DFT results

reaction Ir(acac)2* + O* → Ir(acac)* + CH3C(O)2CHC(CH3)O* on Ir(111), acac: acetylacetonate by rev-vdW-DF2 (remark: the saddle is only one stage's, and another may be higher; a lower path, on which other bonds change too, may exist; a much lower path may exist; DFT didn't follow the whole path) => Ir-O distance in the transition state (breaking bond) 2.15 Å, C-O distance in the transition state (forming bond) 1.94 Å, magnitude of the transition state's imaginary frequency (rigid slab) 230 cm-1, net Bader charge on the adsorbate in the transition state -1.19 e, zero-point correction to the forward barrier -0.13 eV